Calculated properties

We ran PBEsol on AlAsB5P5 (space group P3m1) ([11-20] axis strained uniaxially by -3%) and found that its density of states within about 0.4 eV of the Fermi level is 0.147 states/eV per atom, its energy relative to the unstrained cell is 10.67 meV/atom and its uniaxial stress, positive in tension is -8.759 GPa.
We ran PBEsol on Cr4GaSe4Te4 (space group F-43m) (in the Mo4GaTe4Se4 lattice) and found that its density of states within about 0.4 eV of the Fermi level is 0.572 states/eV per atom, its spin polarisation near the Fermi level is -22.60 % and its largest spin moment on one atom is 0.293 μB.
When Cr3Mo3Sn2 (space group R-3) is calculated with PBEsol, the density of states within about 0.4 eV of the Fermi level is 0.807 states/eV per atom, the shear modulus (Hill average) is 103.6 GPa, the Young's modulus (Hill average) is 269.2 GPa, the elastic constant C11 is 356.8 GPa, the elastic constant C12 is 151.1 GPa and the elastic constant C13 is 164.8 GPa.
When Ta2WSnS8 (space group Cm) (at 1 GPa) is calculated with rev-vdW-DF2 (remark: doubtful: this method may have relaxed the cell to another structure than the given one), the density of states within about 0.4 eV of the Fermi level is 0.366 states/eV per atom.
When Bi5S5Si (space group C2/m) is calculated with LDA, the density of states within about 0.4 eV of the Fermi level is 0.353 states/eV per atom.
When Cu15Pd (space group P-6m2) is calculated with PBEsol, the density of states within about 0.4 eV of the Fermi level is 0.352 states/eV per atom.
We ran r²SCAN on Nb2PtV (space group P42/mmc) (ferromagnetic (001) planes stacked antiferromagnetically) and found that its density of states within about 0.4 eV of the Fermi level is 0.793 states/eV per atom and its largest spin moment on one atom is 1.547 μB.
When Hf2Pd9Pt3Sc2 (space group I4/mmm) is calculated with r²SCAN, the density of states within about 0.4 eV of the Fermi level is 0.460 states/eV per atom.